Simulation summary

r2SCAN run on orthorhombic YSc2Cu (Immm, no. 71) finished: minimum Sc–Cu interatomic distance = 2.77 Å, minimum Y–Cu interatomic distance = 3.04 Å